Computed values

DFT-HSE06 gives the Ru$_{\mathrm{Rh}}$ defect in RhInF$_{6}$ (R$\bar{3}$) (substitution level 1/4) (remark: doubtful: it includes the strain energy of another functional's geometry) a substitution energy of -0.16 eV.
r2SCAN+SOC gives the Lu$_{\mathrm{Cr}}$ defect in α-Cr (substitution level 1/32) a density of states N(E) averaged over approximately E$_{F}$ ± 0.4 eV of 0.642 states/eV per atom.